First-principles data

GGA-PBE gives monoclinic AlGaO3 (C2/m) (remark: doubtful: it includes the strain energy of another functional's geometry) a formation energy referenced to the C2/m phases of Ga2O3 and Al2O3 of -6.383 meV/atom.